First-principles data

Calculations on TiNb2CN2 (I4/mmm) with PET-MAD-S 1.6 (machine-learned potential) (remark: without LO-TO splitting) yield a highest optical phonon frequency at Γ of 691 cm⁻¹.